Computed values

Ba-Au-In-Al compound Ba₂AuIn₃Al₄ (P-4m2, no. 115) / r²SCAN / resistivity–mean free path product along the worst axis: 47.0 ×10⁻¹⁶ Ω m²
Ba4Cu3Zn (Pmm2) / r²SCAN / resistivity–mean free path product along the worst axis: 33.8 ×10⁻¹⁶ Ω m²